DFT results

| formula | symmetry | system | theory | remark | result |
|---|---|---|---|---|---|
| NbP | I41md | +1% uniaxial strain along [001] | PBEsol | - | strain energy E_s 0.817 meV per atom; stress along the uniaxial loading direction (positive for tension) 1.812 GPa |
| α-cristobalite SiO2 | P41212 | +2.4% uniaxial strain along [100] | PET-MAD-S 1.6+D3(BJ) (machine-learned potential) | - | strain energy E_s 1.523 meV per atom; stress along the uniaxial loading direction (positive for tension) 1.441 GPa |
| Nb₃WMo₃ | R3m | (0001)-plane biaxial strain: +3% | PET-OMAD-S (machine-learned potential) | - | strain energy E_s 29.96 meV per atom; direction-averaged in-plane stress σ_ip (positive for tension) 9.329 GPa |
| Ba4Ti3O10 | Cmce | -1.5% uniaxial strain along [010] | rigid-ion Morse (force field) | doubtful | strain energy E_s 2.056 meV per atom; stress along the uniaxial loading direction (positive for tension) -3.242 GPa |
| BC8 Si | - | (001)-plane biaxial strain: +2% | EDIP (force field) | - | strain energy E_s 2.499 meV per atom; direction-averaged in-plane stress σ_ip (positive for tension) 1.108 GPa |
| BaCaF₂Cl₂ | P4mm | [001] axis strained uniaxially by -0.8% | LDA | - | strain energy E_s 0.253 meV per atom; stress along the uniaxial loading direction (positive for tension) -0.422 GPa |
| rhombohedral double perovskite Ba₂BiTaO₆ | - | under biaxial strain of +2% in the (0001) plane, other dimensions fixed | PBEsol | - | strain energy E_s 11.44 meV per atom; direction-averaged in-plane stress σ_ip (positive for tension) 5.865 GPa |
| BN | P63/mmc | -1% biaxial strain in the (0001) plane | GFN1-xTB (tight binding) | - | strain energy E_s 6.387 meV per atom; direction-averaged in-plane stress σ_ip (positive for tension) -11.40 GPa |
| VTi₃Si₂Ge₂ | Pm | (010)-plane biaxial strain: +1.2% | SevenNet-0 (machine-learned potential) | - | strain energy E_s 1.801 meV per atom; direction-averaged in-plane stress σ_ip (positive for tension) 1.540 GPa |
| zinc-blende ZnTe | - | [001] axis strained uniaxially by -0.8% | PBE | - | strain energy E_s 0.262 meV per atom; stress along the uniaxial loading direction (positive for tension) -0.307 GPa |
| HfTiO4 | C2/m | +1.6% biaxial strain in the (001) plane, other dimensions held | PET-OMAD-S (machine-learned potential) | - | strain energy E_s 8.090 meV per atom; direction-averaged in-plane stress σ_ip (positive for tension) 6.275 GPa |
| Hg₃ZnSe₂TeS | Pm | (001)-plane biaxial strain: -1% | AM05 | - | strain energy E_s 1.350 meV per atom; direction-averaged in-plane stress σ_ip (positive for tension) -0.776 GPa |
| CoAl₃ | Pm3̄m | +3% strain along [111], no Poisson relaxation | CHGNet 0.3.0 (machine-learned potential) | - | strain energy E_s 6.139 meV per atom; stress along the uniaxial loading direction (positive for tension) 4.209 GPa |
| ordered SnS₁.₇₅Se₀.₂₅ | Cm | [001] axis strained uniaxially by -1% | PET-OMat-S+D3(BJ) (machine-learned potential) | - | strain energy E_s 0.815 meV per atom; stress along the uniaxial loading direction (positive for tension) -1.113 GPa |
| Cd₂AsCl | P3m1 | (0001)-plane biaxial strain: -1.2% | PBE | - | strain energy E_s 2.382 meV per atom; direction-averaged in-plane stress σ_ip (positive for tension) -0.940 GPa |
| CoNiCuAl₃ | Pm | under biaxial strain of -2.25% in the (010) plane, other dimensions fixed | MACE-MPA-0 (machine-learned potential) | - | strain energy E_s 14.51 meV per atom; direction-averaged in-plane stress σ_ip (positive for tension) -9.019 GPa |
| ZnAl6SiN8 | Pm | +1.5% biaxial strain in the (010) plane, other dimensions held | PBE | - | strain energy E_s 6.640 meV per atom; direction-averaged in-plane stress σ_ip (positive for tension) 6.496 GPa |
| BiCoO₃ | R3c | under biaxial strain of +2% in the (0001) plane, other dimensions fixed | MACE-MPA-0 (machine-learned potential) | - | strain energy E_s 6.350 meV per atom; direction-averaged in-plane stress σ_ip (positive for tension) 3.994 GPa |
| ordered WSe₁.₅S₀.₅ | - | 2D form, under an in-plane biaxial strain of +4.8% | Stillinger-Weber (force field) | - | strain energy E_s 60.81 meV per atom; average in-plane stress σ_2D (+ tensile, − compressive) 6.021 N/m |
| Al2PAs | R3m | +1.2% shear strain between [0001] and [1-100] | MACE-MPA-0 (machine-learned potential) | - | strain energy E_s 0.341 meV per atom; shear stress component 0.414 GPa |
| ordered Si₀.₅Sn₀.₅ | Pmma | under biaxial strain of -3.6% in the (100) plane, other dimensions fixed | vdW-DF-C09 | - | strain energy E_s 34.47 meV per atom; direction-averaged in-plane stress σ_ip (positive for tension) -6.067 GPa |
| HfGeSi₂O₈ | Imm2 | (001)-plane biaxial strain: +2% | PET-MAD-S 1.6+D3(BJ) (machine-learned potential) | - | strain energy E_s 9.315 meV per atom; direction-averaged in-plane stress σ_ip (positive for tension) 7.649 GPa |
| BaAl2B2O7 | R32 | +1.5% biaxial strain in the (0001) plane | PBEsol | - | strain energy E_s 3.280 meV per atom; direction-averaged in-plane stress σ_ip (positive for tension) 2.578 GPa |
| reidite (ZrSiO₄) | I4₁/a | (001)-plane biaxial strain: +1% | PBE | - | strain energy E_s 2.641 meV per atom; direction-averaged in-plane stress σ_ip (positive for tension) 4.447 GPa |